Calculations on the reaction Ru(Me-amd)2(CO)2* → Ru(Me-amd)2(CO)* + CO* on Al-terminated RuAl(100) precovered with 14.9 Al per nm² (1.61 nm² cell, Me-amd: N,N'-dimethylacetamidinate) with harmonic transition-state theory on RPBE//rev-vdW-DF2 (remark: the saddle has no imaginary mode on a rigid slab; the surface itself rearranges; the layer is metastable; an earlier saddle may be higher; may be too fast, as any rise to the separated fragments isn't counted) yield a log10 of the reaction probability per incident gas molecule at 300 °C of -29.6.
With PBEsol ΔSCF on r²SCAN+rVV10 geometries, we obtain for an Al atom (in C2H6AlO; bonded to O and C, and to 2 O of the surface) of the adsorbed product of the step O-AlEt2* + H2O → O-AlEt(OH)* + C2H6 (earlier: AlEt3 monomer binds at O-H and loses Et as C2H6) on a-Ta₂O₅ with OH coverage of 4.7 nm⁻² (surface concentration Γ = 0.79 nm⁻²) (remark: not checked against measurements; one small patch, and a learned potential made the glass; the surface is metastable, as it has a lower form; the product may have lower forms) a binding-energy shift of the Al 2p3/2 photoelectron peak relative to the Al site with 3 Al–C bonds in the gas-phase AlEt3 precursor of -1.61 eV.
With DFT-r2SCAN, we obtain for a nearest-neighbor N_P–O_P pair in InP (charge +1, atom: O with 3 In at 2.22 to 2.23 Å, part of the defect) a QTAIM atomic charge of O in the ground state of -1.13 e.
With RPBE//r²SCAN+rVV10, we obtain for the reaction O-H* + Ga2Cl6 → O-Ga2Cl5* + HCl (first ligand exchange) on hydroxylated alpha-Al₂O₃ (0001) surface with 15.3 bridging OH groups per square nanometre (A = 1.37 nm² per surface cell) (remark: not checked against measurements; other bonds change too) a reaction energy from separated reactants to separated products of 0.26 eV, a reaction energy from separated reactants to adsorbed products, before desorption of 0.07 eV and an E_des (product) of 0.19 eV.
Calculations on an In atom (bonded to 5 O; to 4 O without the defect; 2.58 Å from the defect) at interstitial H (charge -1; as a hydroxyl; nearest metals Ga at 2.3 Å, Ga at 2.5 Å, In at 2.6 Å, Ga at 2.6 Å and In at 2.9 Å) in amorphous In-Ga-O with In:Ga = 1:1 with HSE06 on r²SCAN geometries (remark: such values missed their lab check, which had only other elements; a learned potential made the glass; metals trap two of the electrons, and in HSE06 such forms are almost never as stable as charge +1; includes a lasting rearrangement of the glass) yield a nuclear quadrupole interaction constant C_Q(¹¹⁵In) of 244 MHz.
Calculations on the reaction Rh(acac)(cod)* → Rh(cyclo[CH2CH2CHCHCH2CHCHCH])(acac)* + H* on Rh(211) precovered with 1.1 acac per nm² (1.78 nm² cell, acac: acetylacetonate, cod: 1,5-cyclooctadiene) with optB88-vdW//rev-vdW-DF2 (remark: the same calculation in rev-vdW-DF2 missed its lab check on clean surfaces' barriers) yield an activation barrier relative to the adsorbed reactant of 0.60 eV and an E_TS − E(gas-phase reactant) of -2.97 eV.
With optB88-vdW//rev-vdW-DF2, we obtain for the surface step AlI₂* + NiCl₂* → AlClI₂* + NiCl* on the aluminum-terminated (100) face of NiAl (remark: the same calculation in rev-vdW-DF2 missed its lab check; an adsorbate has partly split) a reaction barrier referenced to the separately adsorbed reactants of 0.45 eV.
Calculations on an added Au atom in a-WSi₂ (relaxed from the largest voids, site-averaged) with RPBE on r²SCAN geometries (remark: not checked against measurements; a learned potential made the glass) yield a solution energy with bulk gold as the reference state of 0.48 eV.
Calculations on an (010)-oriented 180° domain boundary in polar orthorhombic Hf₀.₈₃₃La₀.₀₈₃Ta₀.₀₈₃O₂, space group Pca2_1 (tetragonal order parameter not reversed, polar layers in phase, one randomly generated arrangement with 216 sites) with r²SCAN+rVV10 yield a single-domain lattice constant a of 5.269 Å, a lattice constant b (of a single domain) of 5.062 Å and a c_single-domain of 5.092 Å.
With ωB97M-V/C-PCM//B3LYP-D4, we obtain for the aqueous oxidation of the Ge-H bond of Ge(SiH3)3-H (a cluster model of SiGe) by H2O2 with F⁻ (3 further explicit waters, etchant at 1 mol/L, its parts already together, one-step oxidation) (remark: this method missed its lab check; the change with temperature is unreliable; B3LYP-D4 and ωB97M-V disagree, so the saddle may be misplaced; probably too high, as this functional overestimates saddles with a long O-O bond; ωB97M-V's barriers for Ge and SiGe are far above those from measured etch rates) a log10 of the per-bond transition state theory rate in s⁻¹ at 80 °C with 1 M preformed etchant complex of -12.5.
Calculations on the gas-phase dissociative electron attachment e⁻ + PdCpH → PdCp⁻ (rearranged) + H with CCSD(T)//ωB97X-D3(BJ) (remark: not checked against measurements) yield a 0 K thermochemical threshold energy of 1.21 eV.
Calculations on interstitial F in amorphous In-Ga oxide (In:Ga = 1:2) (at a site where it rests at charge -1 as a fluoride ion, with F bonded to Ga at 1.98 Å, In at 2.17 Å, In at 2.29 Å, Fermi level at the conduction band minimum, against ½F2) with HISS (remark: a learned potential made the glass; not checked against measurements; one site in one model; includes a lasting rearrangement of the glass) yield a defect formation energy, q = -1 of -3.58 eV.